crystal, symmetry, case, method, remark, result, experimental value
GaAgTe4, #10, at a pressure of 1 GPa, r²SCAN, -, density of states within about 0.2 eV of the Fermi level 0.383 states/eV per atom, -
RuNi2Cu, #187, -, OFR2, -, density of states within about 0.2 eV of the Fermi level 1.077 states/eV per atom; mean Fermi velocity 3.203 10⁵ m/s, -
VRhZn, P4/nmm, -3% biaxial strain in the (001) plane, LDA (VWN), "doubtful: the average over energy may be far from the value at the Fermi level itself, and can even change the other way", density of states within about 0.2 eV of the Fermi level 0.798 states/eV per atom, -
Ir2Ni, #164, -, r²SCAN, -, density of states within about 0.2 eV of the Fermi level 1.089 states/eV per atom; mean Fermi velocity 4.447 10⁵ m/s; spin polarisation near the Fermi level -23.29 %; largest spin moment on one atom 0.559 μB, -
IST, #71, at a pressure of 1 GPa, GGA-PBEsol, -, density of states within about 0.2 eV of the Fermi level 0.284 states/eV per atom, -
TiRuCu4, #216, -, HSE12, -, density of states within about 0.2 eV of the Fermi level 0.567 states/eV per atom, -
Ca2PtPd, #225, -, TPSS, -, density of states within about 0.2 eV of the Fermi level 0.258 states/eV per atom; mean Fermi velocity 5.492 10⁵ m/s, -
TiFeO3, #38, -, AM05, -, density of states within about 0.2 eV of the Fermi level 0.416 states/eV per atom; spin polarisation near the Fermi level -99.74 %; largest spin moment on one atom 3.523 μB, "TiFeO3 (R-3): ordered moment = 4 μB (for Fe, approximate, neutron diffraction)"